First-principles data

MgNbTeO6 (P-31c); HSE06; calculated band gap: 0.55 eV
MoSeTe (R3m); r2SCAN+rVV10 shifted to the HSE06 gap; real part of the refractive index at 589 nm with the electric field perpendicular to c: 4.94; n (E ∥ c, λ = 589 nm): 3.85
CoCuGe2Y (I-4m2); r2SCAN; formation enthalpy: -0.53 eV/atom
C10H10N4 (P-1); r2SCAN+rVV10; effective mass of holes at 6° to the c-axis: 1.2 m₀; hole mass along an axis tilted 12° from [1−10]: 2.0 m₀; hole mass along an axis tilted 23° from [110]: 37 m₀
CaGaPdSn (R3m); r2SCAN; CIELAB lightness L*: 76; a*: 3; b* coordinate in CIELAB colour space: 11; C* (CIELAB color): 11
Ni8Sc3Ti (R3m); r2SCAN; volume per atom: 13.1 Å³/atom
PdAg8Au3 (P2/m); r2SCAN; ρλ figure of merit along the worst transport axis: 12.9 ×10⁻¹⁶ Ω m²
ordered AuGa1.5Al0.5 (P-4m2); r2SCAN; density of electronic states at εF: 0.30 per eV per atom